We ran r²SCAN+rVV10 on a surface Si atom (bonded to 3 O, and to N of the adsorbate; 1.4 Å below the adsorbate-free surface's top heavy atom) beside reacted Mo(NMe2)4 (inserted into a surface Si-O bond) on amorphous SiO2 with 4.1 F per nm² (coverage 0.69 per nm²) (remark: one small patch, and a learned potential made the glass; the surface is metastable, as it has a lower form; other products may be lower) and found that its d_min(Si–O) is 1.61 Å, its distance from Si to its farthest bonded O neighbor is 1.66 Å and its bond length between surface Si and adsorbate N is 1.74 Å.
We ran DD-PBE0 on HSE06 geometries on Si-site Ir in β-silicon nitride (charge -2, spin 1/2, about C1 symmetry, nucleus: Si with 4 N at 1.63 to 1.75 Å, 3.16 Å from the atom with the most spin) (remark: the ground state is unsure) and found that its site spin magnetisation (Voronoi-cell integration) is 0.006 electrons.
We ran r²SCAN on O-site N adjacent to O-site N in baddeleyite-type hafnium oxide (most stable configuration of each charge state) (remark: the spin is unsure; its two charges lie on unlike sites or axes; not checked against measurements) and found that its (3+/2+) triple donor level above the valence band is 1.34 eV, its d(E_T − E_V)/dp, +3/+2 level is 2 meV/GPa and its pressure coefficient of the energy separation from the (+3/+2) level up to the CBM is 4 meV/GPa.
When the reaction SiH4(g) + NH2* → NH(SiH3)* + H2(g) (exchange with a surface group; the two bonds swap partners) at a surface Al atom on otherwise clean (10-10)-oriented AlN surface (neighbouring N capped by H, 1.23 nm² simulation cell) is calculated with r²SCAN+rVV10 (remark: other bonds change too), the transition-state interatomic distance of the Si–N bond made in the reaction is 1.79 Å, the transition-state interatomic distance of the H–H bond made in the reaction is 1.12 Å, the R(Si-H) in the transition-state geometry, bond broken is 1.92 Å, the R(N-H) in the transition-state geometry, bond broken is 1.24 Å and the lower limit of the transition-state imaginary frequency is 1487 cm^-1.
We ran ωB97M-V//ωB97X-D3(BJ) on the gas-phase ion-pair formation e⁻ + GaMe2(hmds) → GaMe2⁺ + hmds⁻ + e⁻ (hmds: bis(trimethylsilyl)amido) (remark: not checked against measurements) and found that its thermodynamic threshold (T = 0 K) is 7.43 eV.
When an O atom (bonded to 3 In and 1 Ga; 3.32 Å from the defect) at an O vacancy holding one H (charge -1; as H on metal; the missing O was bonded to 3 In and 1 Zn; nearest metals In at 1.7 Å, Zn at 1.7 Å, In at 2.1 Å, In at 2.5 Å and Ga at 3.6 Å) in InGaZnO₄ (amorphous) is calculated with LAK on r²SCAN geometries (remark: such values missed their lab check; a learned potential made the glass; it may ionize in a larger cell; metals trap two of the electrons, and in HSE06 such forms are almost never as stable as charge +1), the ¹⁷O quadrupole coupling constant (C_Q) is 1.90 MHz.
When Sn on Mg's site in MgZnO2 (Pmc21) (an ordered alloy, in the growth that favours it most, with chemical potentials relative to the elements of 0 eV for Sn and -3.09 eV for Mg) is calculated with r²SCAN with HSE06 band edges (remark: the host itself is unstable; the chemical potentials are unsure; not checked against measurements), the defect formation energy ΔH_D,q (q = +1, E_F = E_V) is -1.65 eV and the defect formation energy ΔH_D,q (q = 0, E_F = E_V) is 1.30 eV.
We ran r²SCAN on an O atom (bonded to 3 In and 1 Ga; 2.64 Å from the defect) at an O vacancy holding one H (charge +1; as H on metal; the missing O was bonded to 3 In and 1 Ga; nearest metals Ga at 1.8 Å, In at 2.2 Å, In at 2.5 Å, In at 2.8 Å and In at 3.6 Å) in amorphous In-Ga-Zn oxide (In:Ga:Zn = 10:1:1) (remark: not checked against measurements; a learned potential made the glass; the structure isn't a minimum in HSE06; without the cell's charged background, about 0.2 eV higher per unit of positive charge; with the core hole its sign may differ) and found that its ΔE_B(O 1s, initial state) with respect to the pristine-film O average is 0.49 eV and its initial-state contribution to the O 1s binding energy shift, referenced to the same atom with no defect present is 0.31 eV.
We ran PBEsol ΔSCF on r²SCAN geometries on a Ta interstitial in wurtzite gallium nitride (charge +3, atom: N with 1 Ta at 1.97 Å and 3 Ga at 1.98 to 1.99 Å, 2.0 Å from the defect) (remark: such values missed their lab check; metastable, as the same atoms form a lower defect) and found that its E_B(N 1s) − E_B(N 1s, perfect crystal) is 1.25 eV.
When a Hf atom (bonded to 4 Cl, and to 2 O of the surface) of intact adsorbed HfCl4 on hydroxylated anatase TiO2(001), with 4.7 terminal OH per nm² (coverage 0.78 per nm²) is calculated with r²SCAN ΔSCF on r²SCAN+rVV10 geometries (remark: not checked against measurements; the real surface's full reconstruction is left out; less sure for a transition metal in a compound), the Hf 4f7/2 BE shift from Hf with 4 bonded Cl neighbors in HfCl₄ vapor is -1.35 eV, the ΔBE_initial(Hf 4f7/2) vs. Hf bonded to 4 Cl in HfCl₄(g) is -0.01 eV and the electronic relaxation part of the hafnium 4f7/2 XPS shift, referenced to Hf attached to 4 Cl in HfCl₄ vapour is -1.34 eV.
When Ca on Al's site next to a vacancy of O in α-Al2O3 (R-3c) (charge 0, spin 1/2, about C1 symmetry, nucleus: O with 4 Al at 1.87 to 1.98 Å, 3.28 Å from the atom with the most spin) is calculated with DD-PBE0 on HSE06 geometries, the isotropic ¹⁷O hyperfine constant A_iso is -38.6 MHz, the anisotropic ¹⁷O hyperfine coupling constant b (A∥ = a + 2b) is -6.39 MHz, the ¹⁷O C_Q is 2.24 MHz and the site spin magnetisation (Voronoi-cell integration) is 0.055 electrons.
When ScN (Fm-3m) (in tension along [110], other stresses relaxed) is calculated with r²SCAN, the σ_true at 1% tensile strain is 3.97 GPa, the σ_true at 2.5% tensile strain is 9.52 GPa and the σ_true at 5% tensile strain is 17.7 GPa.
We ran TASK on r²SCAN geometries on InAs (F-43m) with Hg on 3.12% of the In sites (5.6×10²⁰ cm⁻³) (periodic array of neutral dopants, at the undoped r2SCAN+rVV10 lattice, no spin-orbit coupling) (remark: the same calculation in HSE06 missed its lab check) and found that its shift of the absorption edge to higher energy is 0.270 eV, its hole effective mass from the plasma frequency is 0.460 m_0 and its unscreened plasma frequency is 1.29 eV.
When an O atom (of a hydroxyl; neighbours In at 2.07 Å (which has 5 O), In at 2.30 Å (6 O), In at 2.47 Å (6 O); H at 1.010 Å; 1.01 Å from the defect) at interstitial H (charge +1; as a hydroxyl; nearest metals In at 2.6 Å, Zn at 2.6 Å, In at 2.6 Å, In at 2.7 Å and In at 3.2 Å) in amorphous In-Zn mixed oxide with a molar In-to-Zn ratio of 1:1 (1 eV line broadening, absolute energy scale set by the measured peak of ZnO) is calculated with r²SCAN with half a core hole (remark: not checked against measurements; a learned potential made the glass), the σ_peak (O K-edge absorption, 1st of 2 peaks) is 0.84 Mb and the σ_abs at O K-edge peak 2 of 2 is 1.27 Mb.
We ran ωB97M-V//ωB97X-D3(BJ) on the gas-phase product complex Mo(N(CH₃)₂)3(HCOO)·HN(CH₃)₂ from the protonolysis Mo(N(CH₃)₂)4 + HCOOH (total electron spin 0) (remark: not checked against measurements) and found that its enthalpy change from the free reactants at 298 K is -116.7 kJ/mol.
When gaseous HfCl(OMe)3 (name: chlorotrimethoxohafnium) is calculated with binary-encounter-Bethe (BEB) theory on Hartree-Fock orbitals with an ωB97M-V threshold (remark: not checked against measurements), the total electron-impact ionization cross section Q_ion(12 eV) is 0.211 Å² and the total electron-impact ionization cross section Q_ion(15 eV) is 1.92 Å².